Calculated properties

r²SCAN predicts that Hf10Ta2Be4HgSi8Te4 (#12) has a mean atomic volume of 19.7 Å³ per atom.
r²SCAN predicts that Li2IrB2 (P4/mbm) has a mean atomic volume of 10.7 Å³ per atom.